Calculated properties

adsorbed In cluster of size n = 3 on Al(111), without surface reaction by RPBE (remark: the same calculation in r2SCAN+rVV10 missed its lab check) => energy of the heaped or upright form less the flat-lying form 0.63 eV
Pd_3 supported on single-layer h-BN, without surface reaction by rev-vdW-DF2 (remark: the same calculation in r2SCAN+rVV10 missed its lab check) => energy of the heaped or upright form less the flat-lying form -0.36 eV
Pd6 cluster adsorbed on the bare theta-TaN(0001) surface with Ta termination, without surface reaction by r²SCAN+rVV10 (remark: this method missed its lab check; a larger cell may hold a lower, longer shape; the program warned about an electronic state; the slab's magnetism may be an artefact) => energy of the heaped or upright form less the flat-lying form 2.50 eV
a 2-atom Cu cluster on α-cristobalite SiO2(101) with 4.9 Si-H per nm², unreacted with the surface by GGA-PBEsol (remark: the same calculation in r2SCAN+rVV10 missed its lab check) => energy of the heaped or upright form less the flat-lying form 0.46 eV